Simulation summary

When Y5CN4 (11-20) (space group R-3m, #166) (6.9 Å slab) is calculated with HISS (remark: doubtful), the CBM depth below vacuum is 2.3 eV.
We ran optB86b-vdW on As substituting for Sb in Mg8LaSb6 (space group R-3) (1 in 12) and found that its near-Fermi-level density of states (DOS, window half-width ≈ 0.4 eV) is 0.232 states/eV per atom.
We ran LDA on Cd2Hg2SSe3 (11-20) (space group P3m1, #156) (4.3 Å slab) and found that its ionization energy is 6.0 eV.
We ran r2SCAN on Va(Pd)^× (12-fold site) in palladium tin antimonide (Pd6SnSb2) (space group P-62m, #189) (27-atom supercell, referenced to the pure elements) and found that its formation energy is 0.9 eV.
We ran LDA on Se(Te) (3-fold site) in chromium vanadium telluride (Cr4VTe8) (space group P-3m1, #164) (1-in-16 replacement) (remark: doubtful: it includes the strain energy of another functional's geometry) and found that its ΔE_sub is -0.5 eV.
When the (100) surface of CuAsTe3 (space group Cmc21) (8.5 Å film) is calculated with HSE06, the calculated band gap Eg is 0.8 eV.
We ran PBEsol on niobium tungsten titanium carbide (Nb2WTiC4) (space group R3m, #160) (remark: without LO-TO splitting) and found that its highest optical phonon frequency at Γ is 679 cm⁻¹.
When Cd(Sc) in scandium copper indium oxide (ScCu2InO4) (space group C2/m, #12) (1-in-4 replacement) is calculated with r2SCAN+D3(BJ), the total magnetic moment per cell is 1 μB and the largest atomic spin magnetic moment is 0.163 μB.